Calculated properties

the reaction Ir(CH2CHCH2)(CO)* → Ir(CH2CHCH2)* + CO* on Ir(111) by rev-vdW-DF2 → Ir-C distance in the transition state (breaking bond) 2.68 Å, magnitude of the transition state's imaginary frequency (rigid slab) 64 cm-1, net Bader charge on the adsorbate in the transition state 0.05 e, zero-point correction to the forward barrier -0.01 eV
silicon, Zn on a lattice site adjacent to In on a lattice site (Zn_Si–In_Si), charge 0, spin 1/2, about Cs symmetry, nucleus: Si with 3 Si at 2.33 to 2.37 Å and 1 Zn at 2.38 Å, with the most spin, mean of 2 alike by DD-PBE0 on HSE06 geometries (remark: the cell is far too small for this state; the isotropic part lacks core polarization) → isotropic ²⁹Si hyperfine coupling a -26.9 MHz, axial ²⁹Si hyperfine coupling b (A∥ = a + 2b) -12.9 MHz
atomic Cl adsorbed on α-cristobalite SiO2(101) with 4.9 Si-H per nm², coverage 0.61 per nm², reacted: on 1 Si, H came loose from the slab, and in the surface 1 Si-H bond opened by ωB97M-V//r²SCAN+rVV10 (remark: not checked against measurements; other products may be lower) → reactive adsorption energy from the gas (negative if exothermic) -0.77 eV
amorphous indium gallium zinc oxide with an atomic ratio of In:Ga:Zn = 10:1:1, In atom (neighbours O at 2.05, 2.09 and 2.09 Å; H at 1.85 and 2.01 Å; nearest metal In at 3.36 Å; 1.66 Å from the defect) at an O vacancy holding two H (charge 0; as two H on metals; the missing O was bonded to 3 In; nearest metals In at 1.7 Å, In at 2.3 Å, In at 2.3 Å, In at 3.1 Å and In at 3.6 Å) by HSE06 ΔSCF on r²SCAN geometries (remark: not checked against measurements; a learned potential made the glass) → core-level In 3d binding-energy shift (relative to its element's mean in the defect-free film) 0.34 eV
single Ru adatom on the Pt(111) surface by r²SCAN+rVV10 (remark: this method missed its lab check on metal adatoms; the program warned about an electronic state) → adsorption energy from the free atom (negative if bound) -4.816 eV
dissociative ionization of gas-phase RhH(PF3)2 by electron impact to give Rh(PF3)2⁺ + H + 2e⁻ by B2GP-PLYP-D3(BJ)//ωB97X-D3(BJ) (remark: not checked against measurements) → thermochemical threshold energy at 0 K 10.28 eV
aqueous [Pb(NH3)(H2O)5]²⁺, distorted pentagonal pyramidal, singlet by ωB97M-V/SMD//B3LYP-D4 with no outer waters → intrinsic atomic orbital charge on Pb 1.28 e, intrinsic atomic orbital charge on the ammonia ligand 0.23 e, mean intrinsic atomic orbital charge per water ligand 0.10 e, intrinsic atomic orbital charge on the most positive H 0.424 e
substitutional Cl at the O site in a-InGaZnO with In:Ga:Zn = 1:4:1, O site, originally CN = 3 with r(O–Ga) = 1.88, 1.89, 2.00 Å, EC − EF = 0, w.r.t. ½Cl2 and ½O2 by HISS (remark: a learned potential made the glass; not checked against measurements; one site in one model; may include the glass's own relaxation; includes a lasting rearrangement of the glass) → formation energy (charge +1) 3.14 eV
single Y atom on a pristine 2D InSe sheet, one monolayer thick and freestanding, at its final position after adsorption by r²SCAN+rVV10 (remark: this method missed its lab check) → distance from the sheet's mid-plane 3.89 Å
Ba5Al5Pb (P-6m2), r2SCAN structure by HSE06 + Boltzmann transport with a constant mean free path (remark: not checked against measurements) → transverse orbital magnetoresistance Δρ/ρ (averaged over three axes, with field times mean free path at 100 T nm) 1.1 %, transverse orbital magnetoresistance Δρ/ρ (averaged over three axes, with field times mean free path at 1000 T nm) 28 %, longitudinal orbital magnetoresistance Δρ/ρ (averaged over three axes, with field times mean free path at 100 T nm) 0.18 %, longitudinal orbital magnetoresistance Δρ/ρ (averaged over three axes, with field times mean free path at 1000 T nm) 2.9 %
amorphous HfO2 with 6.7 OH per nm², C atom (bonded to 2 H and 2 C; one of 2 alike) of intact adsorbed BuNH2, coverage 0.84 per nm² by r²SCAN+rVV10 (remark: one small patch, and a learned potential made the glass) → shortest bond length C-H 1.09 Å, longest bond length C-H 1.10 Å, bond length C-C 1.52 Å, height above the adsorbate-free surface's top heavy atom -0.1 Å
InGaZnO4 (amorphous), O atom (neighbours Ga at 1.79 Å (which has 4 O), Zn at 1.98 Å (3 O), In at 2.11 Å (6 O); 3.61 Å from the defect) at an O vacancy holding one H (charge -1; as H on metal; the missing O was bonded to 1 In, 1 Ga and 2 Zn; nearest metals Ga at 2.0 Å, In at 2.1 Å, Zn at 2.3 Å, Zn at 2.4 Å and In at 3.6 Å) by r2SCAN (remark: such values missed their lab check; a learned potential made the glass; it may ionize in a larger cell; metals trap two of the electrons, and in HSE06 such forms are almost never as stable as charge +1) → quadrupole coupling C_Q of ¹⁷O 4.54 MHz, field-gradient asymmetry η 0.78